DFT results

F6KNb (P4_2/mcm, No. 132) (start: r²SCAN, carriers: electrons) was studied in G0W0 from r2SCAN (remark: or more), where its electron mass by G0W0, in the heaviest direction equals 50 mₑ.